Computed values

At the PBE+D3 level, Ge2N2O in Cmc21 (+1.2% uniaxial strain along [001]) shows a computed energy band gap of 2.58 eV.